Task: estimate the r²SCAN result for neodymium(III) hydroxide (Nd(OH)3) (P63/m).
Answer: average Nd Bader charge 2.30 e, average O Bader charge -1.31 e and average H Bader charge 0.54 e

Q: What does r2SCAN+rVV10 give for NbCs2SeBr5 (I4mm)?
A: The conduction-band effective mass is 1.80 m₀.

Q: What does r²SCAN give for Be3ZnO4 (I-42m)?
A: The shear modulus is 115 GPa, the E is 289 GPa, the ν is 0.26, the calculated density is 4.10 g/cm³, the hydrostatic bulk modulus is 202 GPa and the universal anisotropy factor AU is 0.76.

Task: estimate the r²SCAN result for YRuIn5 (P4/mmm).
Answer: mean imaginary part of the interband dielectric function from 800 to 2500 nm 29

Task: estimate the r²SCAN result for CuIrRh4 (C2/m).
Answer: electric field gradient Vzz at Cu 0.30 ×10²¹ V/m², asymmetry parameter of the electric field gradient at Cu 0.94, absolute value of eQV_zz/h at the copper nucleus 1.61 MHz and highest NQR transition frequency for Cu 0.914 MHz

Task: estimate the r2SCAN+rVV10 result for C4H17N2O12P3Zn2 (Pc).
Answer: hole effective mass along the b axis 4.7 m₀ and c-axis hole mass mh,c 36 m₀

Q: What does r²SCAN give for AcPaSi2O8 (I-4m2)?
A: The formation energy from the elements is -3.4 eV/atom.

Q: What does r²SCAN give for NaGe6As6 (C2/m)?
A: The average Na Bader charge is 0.85 e, the average Ge Bader charge is 0.31 e and the average As Bader charge is -0.46 e.

Q: What does r2SCAN+U+rVV10 shifted to the HSE06 gap give for MnKCsCl4 (P21/m)?
A: The refractive index along the b axis at 589 nm is 1.66, the index of refraction at 589 nm approximately perpendicular to the bc-plane is 1.66 and the principal index of refraction at λ = 589 nm with vibration direction 10° from c is 1.68.

Q: What does r2SCAN+rVV10 give for URbCs2Br8 (P2/m)?
A: The 300 K effective density of valence-band states NV is 2.7e+20 per cm³, the separation of the two highest valence bands in the VBM spin channel is 0.33 eV and the absolute VBM↑–VBM↓ separation is 0.01 eV.

Task: estimate the r²SCAN result for Mo15Se19 (R-3c).
Answer: small-sphere absorption in water over the 400–700 nm range 9.1 μm²/μm³ and small-sphere absorption in water over the 700–1350 nm range 5.1 μm²/μm³

Q: What does r²SCAN give for Mn2Ba2CsH11 (I4/mmm)?
A: The saturation magnetic polarisation Js is 0.37 T and the spin polarization ratio at the Fermi level is 100 %.

Q: What does r2SCAN+rVV10 give for Bi3Te2Se (P-3m1)?
A: The plasma energy ħω_p is 0.46 eV, the RMS Fermi velocity is 3.41 ×10⁵ m/s, the ρ·λ is 858 ×10⁻¹⁶ Ω m², the ωp,min is 0.14 eV, the maximum plasma frequency is 0.55 eV and the ρλ along the most favorable axis is 597 ×10⁻¹⁶ Ω m².

Task: estimate the r²SCAN result for Sc2CuZn2 (C2/m).
Answer: electronic DOS at the Fermi energy 0.71 per eV per atom

Task: estimate the r²SCAN result for ordered Cu2Sn0.5Ge0.5 (Cmcm).
Answer: formation energy from the elements 0.0 eV/atom

Task: estimate the r2SCAN+U result for HfGeVO6 (P42nm).
Answer: average volume of hafnium atoms by Bader partitioning 9.8 Å3, average volume of germanium atoms by Bader partitioning 6.2 Å3, average volume of vanadium atoms by Bader partitioning 7.0 Å3 and average volume of oxygen atoms by Bader partitioning 12.0 Å3

Q: What does r²SCAN give for AlLaSi (I-4m2)?
A: The calculated energy band gap is 0.0 eV.

Task: estimate the r²SCAN result for Cu3Ag6F14 (P3).
Answer: calculated full band gap of the gapped spin channel 2.22 eV

Q: What does r²SCAN give for Pt3CuAg2 (P-3m1)?
A: The electronic DOS at the Fermi energy is 0.39 per eV per atom.

Q: What does r²SCAN give for Mn2NpGe2 (I4/mmm)?
A: The shear modulus is 61.1 GPa, the E is 147 GPa, the ν is 0.20, the calculated density is 8.85 g/cm³, the hydrostatic bulk modulus is 81.5 GPa and the universal anisotropy factor AU is 0.15.

Task: estimate the HSE result for HoNaK2Cl6 (P21/c) (remark: 4f levels left out).
Answer: calculated energy band gap 7.0 eV

Task: estimate the r²SCAN result for Nb2RuB2 (P4/mnc).
Answer: absorptive part of the interband relative permittivity at 0.5 eV 82, absorptive part of the interband relative permittivity at 0.75 eV 55, absorptive part of the interband relative permittivity at 1 eV 40, absorptive part of the interband relative permittivity at 1.25 eV 33, absorptive part of the interband relative permittivity at 1.5 eV 27 and absorptive part of the interband relative permittivity at 2 eV 22

Q: What does r2SCAN shifted to the HSE06 gap give for Pb3K4O8 (R-3m)?
A: The calculated energy difference ΔE (absorption onset minus band gap) is 0.05 eV, the direct absorption onset at α = 10 μm⁻¹ is 3.30 eV, the coefficient of direct absorption for 589 nm light is 1.8 per μm and the theoretical maximum power conversion efficiency of a 0.5 μm thick solar cell from direct absorption is 21.4 %.

Q: What does r²SCAN give for Cr2CaP2 (I4/mmm)?
A: The absorptive part of the interband relative permittivity at 0.5 eV is 29, the absorptive part of the interband relative permittivity at 0.75 eV is 16, the absorptive part of the interband relative permittivity at 1 eV is 11, the absorptive part of the interband relative permittivity at 1.25 eV is 13, the absorptive part of the interband relative permittivity at 1.5 eV is 14 and the absorptive part of the interband relative permittivity at 2 eV is 12.

Task: estimate the r²SCAN result for AgAu2 (Cmcm).
Answer: ρλ along the worst axis 11.1 ×10⁻¹⁶ Ω m²

Q: What does r²SCAN give for HfZrPt4Zn2 (P4/mmm)?
A: The calculated energy band gap is 0.0 eV.

Q: What does r2SCAN+rVV10 give for Ba5P3H (P63/mcm)?
A: The hydrostatic pressure coefficient of the energy gap is -24.9 meV/GPa, the calculated hydrostatic deformation potential of the gap (dE_g/dlnV) is 0.89 eV, the calculated logarithmic volume derivative of the minimum direct bandgap is 0.89 eV and the hydrostatic bulk modulus is 35.6 GPa.

Q: What does r²SCAN give for PuNaRb2O4 (P2/m)?
A: The separation of the two highest valence bands in the VBM spin channel is 0.11 eV.

Q: What does r²SCAN give for ZrFe2CP (Cmcm)?
A: The 4d-projected local density of states at the Fermi level per eV per zirconium atom is 0.50, the 3d-projected local density of states at the Fermi level per eV per iron atom is 0.92, the 2p-projected local density of states at the Fermi level per eV per carbon atom is 0.12 and the 3p-projected local density of states at the Fermi level per eV per phosphorus atom is 0.070.

Q: What does r²SCAN give for Ti4SiN3 (P63/mmc)?
A: The stiffness matrix element C11 is 404 GPa, the stiffness matrix element C12 is 135 GPa, the stiffness matrix element C13 is 149 GPa, the stiffness matrix element C33 is 416 GPa and the stiffness matrix element C44 is 177 GPa.

Q: What does r²SCAN give for AlIrLa (Pnma)?
A: The unscreened Drude plasma energy is 2.99 eV, the lowest principal unscreened plasma frequency is 2.70 eV, the lowest plasmon energy ħω_pl is 14.44 eV, the absorptance averaged over the solar spectrum in the opaque limit is 48 %, the luminous transmittance of a 10 nm thick film is 22 % and the energy width ΔE of the hyperbolic window is 0.00 eV.

Task: estimate the r²SCAN result for In4PdBa (Cmcm).
Answer: average Ba Bader charge 1.15 e, average Pd Bader charge -0.96 e and average In Bader charge -0.05 e